First-principles data

At the harmonic transition-state theory on rev-vdW-DF2 level, the reaction Mo(PF2)2(PF3)3* → Mo(PF2)2(PF3)2* + PF3* on Mo(110) (remark: this method missed its lab check on barriers; a bond is so stretched that an adsorbate may be little more than its pieces; the barrier may be too low, as DFT didn't follow the whole path) shows a log10 of the forward rate constant in s⁻¹ at 200 °C of 10.0, a log10 of the forward rate constant in s⁻¹ at 300 °C of 10.5 and a log10 of the forward rate constant in s⁻¹ at 400 °C of 10.8.

At the harmonic transition-state theory on RPBE//rev-vdW-DF2 level, the reaction acac* → CH3C(O)CHC(CH2)O* + H* on Al/Ir-terminated IrAl(110) (acac: acetylacetonate) shows a log10 of the forward rate constant in s⁻¹ at 200 °C of 7.5, a log10 of the forward rate constant in s⁻¹ at 300 °C of 8.5, a log10 of the forward rate constant in s⁻¹ at 400 °C of 9.2 and a log10 of the backward rate constant in site⁻¹ s⁻¹ at 300 °C and unit coverages of 3.8.